Simulation summary

According to r²SCAN, (111) cleavage through a layer of substitutional Pt on Rh sites in Rh (space group Fm-3m, No. 225) (4.0 Pt atoms/nm² (1 per 4 primitive in-plane cells), charge-neutral supercell, cleavage plane between atomic layers 2.19 Å apart, Pt in the crystal prior to cleavage) (remark: r2SCAN probably overstates the clean faces' magnetism; estimated from the stress that remains) has a length increase ΔL perpendicular to the sheet of 0.03 Å.